{"formula": "bixbyite yttrium sesquioxide", "case": "defect pair of Ca replacing Y and Hf replacing Y (Ca(Y)–Hf(Y)), charge -1, spin 1/2, on the Y site with 6 O at a mean 2.28 Å and the Y site with 6 O at a mean 2.28 Å, about C1 symmetry, nucleus: O with 4 Y at 2.22 to 2.28 Å, 4.15 Å from the atom with the most spin", "xc": "r2SCAN on HSE06 geometries", "quadrupole coupling eQVzz/h of ¹⁷O [MHz]": -0.94, "net spin on the atom (in its Voronoi cell) [electrons]": 0.066}